C$_{16}$H$_{12}$O$_{2}$ (P2$_{1}$)
functional: r2SCAN+D3(BJ)-ATM
remark: doubtful
electron band mass: 4.57 m₀

Zn$_{2}$Pb$_{2}$SSe$_{3}$ (P3m1)
functional: r2SCAN
electron band mass: 0.67 m₀

Y$_{2}$HfO$_{5}$ (Cmcm), +2.4% biaxial strain in the (001) plane, other dimensions held
functional: PBEsol
electron band mass: 0.51 m₀

Ag$_{3}$GeF$_{7}$ (R3m), on the lattice of Ag3TiF7
functional: LDA
electron band mass: 0.44 m₀

HfTiNi$_{2}$Si$_{2}$ (R3m), -1.5% biaxial strain in the (0001) plane
functional: PBEsol
electron band mass: 0.72 m₀

MgCdSe$_{2}$ (P$\bar{4}$m2), on the lattice of MgCdS2
functional: PBEsol
electron band mass: 0.15 m₀

Pb$_{3}$Sb$_{2}$O$_{8}$ (C2/m), +1.5% biaxial strain in the (001) plane
functional: LDA
electron band mass: 0.36 m₀

C4H6N4O3S2 (P-1)
functional: N12
electron band mass: 3.27 m₀

C$_{2}$H$_{2}$N$_{6}$O$_{4}$ (P2$_{1}$/c), at 6 GPa
functional: rVV10
remark: doubtful
electron band mass: 4.43 m₀

Ca$_{4}$Ti$_{3}$O$_{10}$ (I4/mmm)
functional: r2SCAN
electron band mass: 0.64 m₀

C$_{34}$H$_{16}$ (P2$_{1}$/c), -1.5% biaxial strain in the (001) plane
functional: rVV10
electron band mass: 1.19 m₀

Pb$_{5}$GeO$_{8}$ (P$\bar{1}$), -2% biaxial strain in the (001) plane
functional: rev-vdW-DF2
remark: doubtful
electron band mass: 1.39 m₀

Sn$_{2}$ZnO$_{3}$ (P2$_{1}$/m)
functional: HSE06
remark: doubtful
electron band mass: 0.55 m₀

Ag$_{2}$CuPO$_{4}$ (P1)
functional: r2SCAN
electron band mass: 0.93 m₀

HfSn$_{4}$Se$_{10}$ (P$\bar{3}$m1), +1.5% biaxial strain in the (0001) plane
functional: rev-vdW-DF2
remark: doubtful: the gap is so narrow that the bands may be inverted
electron band mass: 0.39 m₀

YAlCO (R-3m)
functional: MS0
electron band mass: 0.41 m₀

VNbO5 (P4/nmm), +0.75% uniaxial strain along [100]
functional: optB88-vdW
remark: doubtful
electron band mass: 1.48 m₀

C$_{4}$H$_{12}$Cl$_{2}$PtS$_{2}$ (P2$_{1}$/c)
functional: vdW-DF-C09
electron band mass: 1.34 m₀

fcc Ar (Fm-3m)
functional: HSE06+D3
electron band mass: 0.60 m₀
lab value: electron mass = 0.5 m_e (solid, from Wannier series of Xe impurity, impurity exciton spectra)

aluminum tetraoxycarbide (Al$_{4}$CO$_{4}$) (Cmc2$_{1}$), -1% biaxial strain in the (001) plane
functional: r2SCAN
electron band mass: 0.40 m₀

baddeleyite-type titanium dioxide, +3% uniaxial strain along [010], other dimensions held
functional: HSE06
electron band mass: 1.69 m₀
lab value: unstrained TiO2 (anatase, I41/amd): electron mass = 1 m_e (smallest effective mass, slightly oxygen-deficient)

Tl$_{2}$NbSCl$_{5}$ (I4mm)
functional: LAK
electron band mass: 1.68 m₀

Ga$_{2}$Se$_{2}$S (R3m)
functional: HSE06
remark: doubtful: the cells may differ in a second way, such as a distortion that only some of them made, so their differences needn't come from the stated change
electron band mass: 0.15 m₀

Co$_{4}$P$_{4}$Se$_{3}$S (R3), on the lattice of Rh4P4Se3S
functional: HSE06
electron band mass: 1.80 m₀

LaCr$_{2}$AlO$_{6}$ (R3)
functional: TASK
remark: not the ground state; doubtful
electron band mass: 1.37 m₀

Hf$_{3}$PtSe$_{8}$ (P1), P1 order
functional: BEEF-vdW
remark: doubtful: the gap is so narrow that the bands may be inverted
electron band mass: 0.65 m₀

Ca$_{2}$Pb$_{4}$Se$_{3}$S$_{3}$ (P2/m)
functional: HISS
electron band mass: 0.24 m₀

Cs$_{4}$Ca$_{2}$Cl$_{4}$IBr$_{3}$ (Amm2), +1% uniaxial strain along [010], other dimensions held
functional: PBEsol
electron band mass: 0.36 m₀

PbAg2C2O6 (P-3), on the lattice of CaAg2C2O6
functional: LDA
remark: doubtful
electron band mass: 1.30 m₀

Y$_{4}$Ag$_{4}$Se$_{3}$STe$_{4}$ (Pm)
functional: SG4
remark: doubtful
electron band mass: 0.64 m₀

Na$_{4}$ZnSb$_{2}$ (R$\bar{3}$m)
functional: vdW-DF-cx
electron band mass: 0.16 m₀

GaAl$_{2}$P$_{3}$ (Cc), -2% uniaxial strain along [100]
functional: EV93
electron band mass: 0.40 m₀